At the r2SCAN level, La3Ni7Ga2 (space group R-3m) shows a mean Bader basin volume (La) of 20.1 Å³, a mean Bader basin volume (Ni) of 14.7 Å³ and a mean Bader basin volume (Ga) of 14.0 Å³.
At the r2SCAN level, AgZrVO5 (silver zirconium vanadium oxide) (space group C2/c) shows a mean Bader basin volume (Ag) of 20.4 Å³, a mean Bader basin volume (Zr) of 10.1 Å³, a mean Bader basin volume (V) of 7.5 Å³ and a mean Bader basin volume (O) of 15.5 Å³.
According to r2SCAN, the La-Rh-Bi compound LaRh3Bi (space group Imma) has a mean Bader basin volume (La) of 20.5 Å³, a mean Bader basin volume (Rh) of 18.9 Å³ and a mean Bader basin volume (Bi) of 23.1 Å³.
According to r2SCAN, GeOsS (space group Pmn21) has a mean Bader basin volume (Ge) of 14.4 Å³, a mean Bader basin volume (Os) of 16.8 Å³ and a mean Bader basin volume (S) of 16.9 Å³.
At the r2SCAN+rVV10 level, C12H14ClN3 (space group P-1) shows a mean Bader basin volume (C) of 9.5 Å³, a mean Bader basin volume (H) of 6.5 Å³, a mean Bader basin volume (N) of 12.8 Å³ and a mean Bader basin volume (Cl) of 29.9 Å³.
At the r2SCAN level, the Zr-Mo-Pd compound Zr6MoPd (space group I4/mmm) shows a mean Bader basin volume (Zr) of 19.9 Å³, a mean Bader basin volume (Mo) of 23.5 Å³ and a mean Bader basin volume (Pd) of 23.3 Å³.
According to r2SCAN+U, SrCo(PO4)2 (space group R-3) has a mean Bader basin volume (Sr) of 17.5 Å³, a mean Bader basin volume (Co) of 6.5 Å³, a mean Bader basin volume (P) of 2.8 Å³ and a mean Bader basin volume (O) of 13.2 Å³.
At the r2SCAN level, BaAu6Sn8 (space group R-3) shows a mean Bader basin volume (Ba) of 26.0 Å³, a mean Bader basin volume (Au) of 28.8 Å³ and a mean Bader basin volume (Sn) of 25.4 Å³.
At the r2SCAN level, the Sr-Ca-Ag compound Sr3CaAg4 (space group Pm) shows a mean Bader basin volume (Sr) of 23.0 Å³, a mean Bader basin volume (Ca) of 17.4 Å³ and a mean Bader basin volume (Ag) of 39.1 Å³.
According to r2SCAN, Ba2Au4SnGe3 (barium gold tin germanide) (space group P-4m2) has a mean Bader basin volume (Ba) of 25.5 Å³, a mean Bader basin volume (Au) of 25.7 Å³, a mean Bader basin volume (Sn) of 22.9 Å³ and a mean Bader basin volume (Ge) of 19.9 Å³.
At the r2SCAN level, BaSeO4 (space group Pnma) shows a mean Bader basin volume (Ba) of 24.0 Å³, a mean Bader basin volume (Se) of 8.1 Å³ and a mean Bader basin volume (O) of 15.7 Å³.
According to r2SCAN, the Sc-Mg-Nb compound ScMgNb (space group P4/nmm) has a mean Bader basin volume (Sc) of 14.9 Å³, a mean Bader basin volume (Mg) of 24.3 Å³ and a mean Bader basin volume (Nb) of 25.8 Å³.
According to r2SCAN+rVV10, Zn4MnTe5 (zinc manganese telluride) (space group I-4) has a mean Bader basin volume (Zn) of 16.9 Å³, a mean Bader basin volume (Mn) of 17.1 Å³ and a mean Bader basin volume (Te) of 40.5 Å³.
According to r2SCAN+rVV10, Rb3AcSb2Se6 (space group C2/m) has a mean Bader basin volume (Rb) of 29.0 Å³, a mean Bader basin volume (Ac) of 26.0 Å³, a mean Bader basin volume (Sb) of 23.1 Å³ and a mean Bader basin volume (Se) of 38.0 Å³.
At the r2SCAN+rVV10 level, C30H30Dy2N2O16 (space group P-1) shows a mean Bader basin volume (N) of 11.3 Å³, a mean Bader basin volume (H) of 5.7 Å³, a mean Bader basin volume (Dy) of 12.8 Å³, a mean Bader basin volume (C) of 9.2 Å³ and a mean Bader basin volume (O) of 15.9 Å³.
According to r2SCAN+rVV10, GdICl2 (space group C2/m) has a mean Bader basin volume (Gd) of 16.9 Å³, a mean Bader basin volume (I) of 52.7 Å³ and a mean Bader basin volume (Cl) of 34.2 Å³.
At the r2SCAN level, SrFe2AsP (space group I4mm) shows a mean Bader basin volume (Sr) of 18.9 Å³, a mean Bader basin volume (Fe) of 12.6 Å³, a mean Bader basin volume (As) of 26.2 Å³ and a mean Bader basin volume (P) of 24.0 Å³.
According to r2SCAN, the Y-Ag-Al compound Y4AgAl3 (space group P4/mmm) has a mean Bader basin volume (Y) of 17.6 Å³, a mean Bader basin volume (Ag) of 29.5 Å³ and a mean Bader basin volume (Al) of 29.5 Å³.
At the r2SCAN level, GdPtSi (gadolinium platinum silicide) (space group I41md) shows a mean Bader basin volume (Gd) of 17.2 Å³, a mean Bader basin volume (Pt) of 27.5 Å³ and a mean Bader basin volume (Si) of 16.5 Å³.
At the r2SCAN level, Pr2Ti2O7 (praseodymium titanium oxide) (space group P21) shows a mean Bader basin volume (Pr) of 16.5 Å³, a mean Bader basin volume (Ti) of 7.0 Å³ and a mean Bader basin volume (O) of 13.1 Å³.
According to r2SCAN, GdYS2F2 (space group P4mm) has a mean Bader basin volume (Gd) of 14.7 Å³, a mean Bader basin volume (Y) of 13.1 Å³, a mean Bader basin volume (S) of 24.2 Å³ and a mean Bader basin volume (F) of 11.5 Å³.
According to r2SCAN, the La-Co-Ga compound La6Co3Ga (space group P21/m) has a mean Bader basin volume (La) of 27.4 Å³, a mean Bader basin volume (Co) of 25.4 Å³ and a mean Bader basin volume (Ga) of 35.2 Å³.
According to r2SCAN, the V-Mn-Fe compound VMnFe (space group P3m1) has a mean Bader basin volume (V) of 10.9 Å³, a mean Bader basin volume (Mn) of 13.3 Å³ and a mean Bader basin volume (Fe) of 13.3 Å³.
According to r2SCAN+U, BaLaMnO4 (barium lanthanum manganese oxide) (space group Pnma) has a mean Bader basin volume (Ba) of 22.8 Å³, a mean Bader basin volume (La) of 17.2 Å³, a mean Bader basin volume (Mn) of 9.3 Å³ and a mean Bader basin volume (O) of 13.4 Å³.
According to r2SCAN, Ca2Pd3AuSb4 (calcium palladium gold antimonide) (space group P-4m2) has a mean Bader basin volume (Ca) of 15.4 Å³, a mean Bader basin volume (Pd) of 23.0 Å³, a mean Bader basin volume (Au) of 24.9 Å³ and a mean Bader basin volume (Sb) of 26.5 Å³.
At the r2SCAN+U level, Li3Cr2VO6 (lithium chromium vanadium oxide) (space group C2/m) shows a mean Bader basin volume (Li) of 2.9 Å³, a mean Bader basin volume (Cr) of 7.5 Å³, a mean Bader basin volume (V) of 7.6 Å³ and a mean Bader basin volume (O) of 12.4 Å³.
At the r2SCAN level, CsPF6 (space group R-3m) shows a mean Bader basin volume (Cs) of 36.2 Å³, a mean Bader basin volume (P) of 2.1 Å³ and a mean Bader basin volume (F) of 15.4 Å³.
According to r2SCAN+rVV10, Rb8Br3Cl4 (space group C2/m) has a mean Bader basin volume (Rb) of 31.9 Å³, a mean Bader basin volume (Br) of 48.3 Å³ and a mean Bader basin volume (Cl) of 42.3 Å³.
According to r2SCAN, LaNiRuB2 (space group I-4m2) has a mean Bader basin volume (La) of 21.0 Å³, a mean Bader basin volume (Ni) of 11.8 Å³, a mean Bader basin volume (Ru) of 16.1 Å³ and a mean Bader basin volume (B) of 11.7 Å³.
At the r2SCAN level, the Hf-Zr-Ni-Sn compound HfZrNi2Sn2 (space group Pm) shows a mean Bader basin volume (Hf) of 15.1 Å³, a mean Bader basin volume (Zr) of 15.0 Å³, a mean Bader basin volume (Ni) of 17.3 Å³ and a mean Bader basin volume (Sn) of 24.3 Å³.
According to r2SCAN+U, Na4CrO4 (sodium chromium oxide) (space group P-1) has a mean Bader basin volume (Na) of 8.9 Å³, a mean Bader basin volume (Cr) of 8.7 Å³ and a mean Bader basin volume (O) of 19.2 Å³.
According to r2SCAN+U, Fr2Np2O7 (francium neptunium oxide) (space group C2/m) has a mean Bader basin volume (Fr) of 38.5 Å³, a mean Bader basin volume (Np) of 14.8 Å³ and a mean Bader basin volume (O) of 16.3 Å³.